Simulation summary

| crystal | symmetry | method | result |
|---|---|---|---|
| Y4Ga2O (0 1 1) | P21/m | r2SCAN meta-GGA | E_vac − E_F 3.41 eV |
| Tb2ZrSe5 | Pnma | Boltzmann equation in r2SCAN | off-diagonal fraction κ_OD/κ_L at 300 K (BTE, r2SCAN) 13.33 %; ratio of maximum to minimum directional lattice thermal conductivity at 300 K from the Boltzmann transport equation with the r2SCAN functional 1.30; lattice thermal conductivity along the least conductive direction at 300 K (BTE, r2SCAN) 1.49 W/(m K); mean relative phonon linewidth at 300 K (BTE, r2SCAN) 1.56 %; Tr(κ_L)/3 (r2SCAN, T = 300 K) 1.78 W/(m K) |
| Sr2Rh12Sn7 (10-10) | P-6 | r2SCAN meta-GGA | γ_surf 1.27 J/m² |
| La2InTe | R-3m | r2SCAN meta-GGA | total magnetic moment per atom 0.00 μ_B/atom |